First-principles data

r2SCAN ΔSCF gives Ir on Ga's site in wurtzite GaN (space group P63mc) (charge +2, atom: Ir with 4 N at 1.93 to 1.98 Å, part of the defect) (remark: such values missed their lab check, which had only other elements; the frozen core may make Ir's shifts too large) a ΔEB(Ir 4f) relative to Ir_i (q = +1) of 2.81 eV, an Ir 4f BE shift due to initial-state effects, relative to the Ir_i defect at q = +1 of 3.09 eV and a final-state screening term in ΔEB(Ir 4f) relative to Ir_i(q = +1) of -0.28 eV.